With DFT-r2SCAN, we obtain for CdSe$_3$Sn$_2$ in P$\bar{3}$m1 a crystallographic density D$_x$ of 6.264 g/cc, a nearest-neighbor distance averaged over all atoms of 2.938 Å, a lattice parameter a of 4.200 Å, a lattice parameter c of 10.18 Å and a ⟨d⟩ from the Cd site to its 6 NNs of 2.881 Å.
With DFT-PBEsol, we obtain for GeMgS$_2$Se$_2$Zn in C2 a crystallographic density D$_x$ of 4.008 g/cc, a nearest-neighbor distance averaged over all atoms of 2.327 Å, a lattice parameter a of 7.737 Å, a b of 10.49 Å, a lattice parameter c of 5.426 Å and a lattice angle β of the conventional cell of 133.7 °.